Computed values

Q: What does MACE-MPA-0 (machine-learned potential) give for In2TiMoO6 [P4/mmm, #123]?
A: The lowest optical phonon at the zone centre (negative if imaginary) is -203.5 cm⁻¹.

Q: What does DFT (PBE) give for Ag3Co3Sn2 [R3m, #160]?
A: The largest spin moment on one atom is 1.280 μB.

In experiments on MgSnO3 (phase not stated), the optical gap is 3.38 eV (film, direct allowed, spray-deposited from 1:1 Mg:Sn solution, annealed at 500 C, Tauc plot).
Task: estimate the DFT-LDA result for MgSnO3 [R32, #155].
Answer: computed band gap 2.16 eV

Q: What does r2SCAN+rVV10 give for ordered InGa0.5Al0.5O3 [P-6m2, #187]?
A: The computed band gap is 2.47 eV.

Task: estimate the DFT (PBE) result for PtNi2Fe3 [P3m1, #156] (in the unit cell of CoNi2Fe3) (remark: doubtful: the cells may differ in a second way, such as a distortion that only some of them made, so their differences needn't come from the stated change).
Answer: magnetic moment 1.53 μB/atom

Q: What does WC give for a sheet of PdTe2 (remark: doubtful)?
A: The electron effective mass is 1.28 m_e.

Q: What does DFT (PBE) give for La3Sn [Pm-3m]?
A: The elastic Debye temperature is 193.2 K.

Task: estimate the MACE-MPA-0 (machine-learned potential) result for C15 MgZn2 [Fd-3m] (remark: without LO-TO splitting).
Answer: highest zone-center phonon 231 cm-1